Calculated properties

* orthorhombic CuF₂ [Pbcn]: constrained RPA (on PBEsol's bands without spin) partially screened Coulomb interaction U of the frontier d bands (cRPA) 8.1 eV, Hund's exchange JH of the frontier d bands from constrained RPA 0.64 eV, U/W for the frontier d manifold in the constrained random-phase approximation 2.96, ratio (cost of electron transfer between two ions)/(orbital broadening by hopping) 4.65
* spinel MgCr₂O₄, bands: r2scan: constrained RPA (on r²SCAN's bands without spin) partially screened Coulomb interaction U of the frontier d bands (cRPA) 4.5 eV, Hund's exchange JH of the frontier d bands from constrained RPA 0.52 eV, U/W for the frontier d manifold in the constrained random-phase approximation 2.42, ratio (cost of electron transfer between two ions)/(orbital broadening by hopping) 3.57
* CdPdF4 [P21/c]: constrained RPA (on PBEsol's bands without spin) partially screened Coulomb interaction U of the frontier d bands (cRPA) 3.3 eV, Hund's exchange JH of the frontier d bands from constrained RPA 0.39 eV, U/W for the frontier d manifold in the constrained random-phase approximation 3.14, ratio (cost of electron transfer between two ions)/(orbital broadening by hopping) 3.38
* tetragonal BeMnCl₄ [I4̄]: constrained RPA (on PBEsol's bands without spin) partially screened Coulomb interaction U of the frontier d bands (cRPA) 4.7 eV, Hund's exchange JH of the frontier d bands from constrained RPA 0.47 eV, U/W for the frontier d manifold in the constrained random-phase approximation 7.80, ratio (cost of electron transfer between two ions)/(orbital broadening by hopping) 22.93
* trigonal Li₃CrF₆ [P3̄1c]: constrained RPA (on PBEsol's bands without spin) partially screened Coulomb interaction U of the frontier d bands (cRPA) 6.8 eV, Hund's exchange JH of the frontier d bands from constrained RPA 0.52 eV, U/W for the frontier d manifold in the constrained random-phase approximation 63.34, ratio (cost of electron transfer between two ions)/(orbital broadening by hopping) 77.74
* orthorhombic Ca₂YRuO₆ [Cmc2₁], bands: r2scan: constrained RPA (on r²SCAN's bands without spin) partially screened Coulomb interaction U of the frontier d bands (cRPA) 2.4 eV, Hund's exchange JH of the frontier d bands from constrained RPA 0.23 eV, U/W for the frontier d manifold in the constrained random-phase approximation 2.31, ratio (cost of electron transfer between two ions)/(orbital broadening by hopping) 4.68
* calcite-type VBO₃ [R3̄c]: constrained RPA (on PBEsol's bands without spin) partially screened Coulomb interaction U of the frontier d bands (cRPA) 3.7 eV, Hund's exchange JH of the frontier d bands from constrained RPA 0.46 eV, U/W for the frontier d manifold in the constrained random-phase approximation 3.05, ratio (cost of electron transfer between two ions)/(orbital broadening by hopping) 2.32
* orthorhombic RbTiCl₄ [Cmc2₁], bands: r2scan: constrained RPA (on r²SCAN's bands without spin) partially screened Coulomb interaction U of the frontier d bands (cRPA) 4.0 eV, Hund's exchange JH of the frontier d bands from constrained RPA 0.40 eV, U/W for the frontier d manifold in the constrained random-phase approximation 5.37, ratio (cost of electron transfer between two ions)/(orbital broadening by hopping) 4.09
* monoclinic K₂AgF₄ [P2₁/c]: constrained RPA (on PBEsol's bands without spin) partially screened Coulomb interaction U of the frontier d bands (cRPA) 2.6 eV, U/W for the frontier d manifold in the constrained random-phase approximation 4.77, ratio (cost of electron transfer between two ions)/(orbital broadening by hopping) 4.91
* monoclinic BaCo₂(PO₄)₂·H₂O [C2], bands: r2scan: constrained RPA (on r²SCAN's bands without spin) partially screened Coulomb interaction U of the frontier d bands (cRPA) 6.2 eV, Hund's exchange JH of the frontier d bands from constrained RPA 0.60 eV, U/W for the frontier d manifold in the constrained random-phase approximation 2.72, ratio (cost of electron transfer between two ions)/(orbital broadening by hopping) 9.08
* monoclinic Ti₂SeBr₄ [C2/m], bands: r2scan: constrained RPA (on r²SCAN's bands without spin) partially screened Coulomb interaction U of the frontier d bands (cRPA) 3.2 eV, Hund's exchange JH of the frontier d bands from constrained RPA 0.35 eV, U/W for the frontier d manifold in the constrained random-phase approximation 0.82, ratio (cost of electron transfer between two ions)/(orbital broadening by hopping) 1.42
* spinel Cu₂GeO₄: constrained RPA (on PBEsol's bands without spin) partially screened Coulomb interaction U of the frontier d bands (cRPA) 2.4 eV, U/W for the frontier d manifold in the constrained random-phase approximation 1.98, ratio (cost of electron transfer between two ions)/(orbital broadening by hopping) 2.04